* CsBiO2 (C2/c, monoclinic): DFT-PBE lowest optical phonon at the zone centre (negative if imaginary) 41.03 cm⁻¹
* ordered Mg0.2Zn0.8S0.8Se0.2 (R3m, rhombohedral), +3% uniaxial strain along [0001]: DFT-PBE hole mass (harmonic mean over directions) 0.571 m_e, energy relative to the unstrained cell 6.046 meV/atom, uniaxial stress, positive in tension 3.107 GPa
* ordered Sn0.5Ge0.5S0.5Te0.5 (R3m, rhombohedral): DFT-PBEsol energy of formation -0.26 eV/atom
* zinc-blende GaP (F-43m, cubic), +2% biaxial strain in the (110) plane, other dimensions held: GLLB-SC hole mass (harmonic mean over directions) 0.229 m_e; vs expt.: unstrained GaP (F-43m): hole mass = 0.5 m_e (298 K)